Calculated properties

A neutral Ti vacancy defect (site 1 of 2) in Ti₃Cu₂O₈ (C2/m, no. 12) (cell size N_atoms = 26) was studied in PBEsol (remark: not the ground state; doubtful: the moment doesn't fit the electron count, so bands are partly filled on this k-mesh), where its total spin magnetic moment of the cell equals 0.735 μ_B and its max. atomic spin moment ms equals 0.107 μ_B.